At the BEEF-vdW level, the (001) surface of MoRh2 [Pnma] (12.3 Å film) shows a mean density of states in a window of roughly ±0.2 eV centred on EF of 0.785 states/eV per atom.
At the BEEF-vdW level, orthorhombic CuV5 [No. 65] shows a mean density of states in a window of roughly ±0.2 eV centred on EF of 1.217 states/eV per atom.